Computed values

compound & symmetry & case & method & ω$_{p}$ (r2SCAN + SOC correction, if any) [eV] \\
\hline
La3SnC & Pm-3m & - & the bands' velocities (r²SCAN, with PBEsol's spin-orbit correction) & 2.97 \\
BiZr$_{2}$O$_{2}$ & I4/mmm, no. 139 & - & the bands' velocities (r²SCAN, with PBEsol's spin-orbit correction) & 2.83 \\
TaNbW & Fmm2, no. 42 & - & the bands' velocities (r²SCAN, with PBEsol's spin-orbit correction) & 7.36 \\
LiZr3Te6 & P-31m & spin-orbit: if heavy & the bands' velocities (r²SCAN, with PBEsol's spin-orbit correction) & 2.56 \\